DFT results

| Formula | Symmetry | Functional | Magnetic moment per atom [μ_B/atom] |
|---|---|---|---|
| Tl2Mg3Te4 | P-3m1, no. 164 | r2SCAN+rVV10 | 0.0 |
| SrCa6Pd3O12 | P2/c, no. 13 | DFT (r2SCAN) | 0.0 |
| YScPd4SnGe | P4/mmm, no. 123 | DFT (r2SCAN) | 0.0 |
| Ti3B2C | Cmcm, no. 63 | r2SCAN+D4 | 0.0 |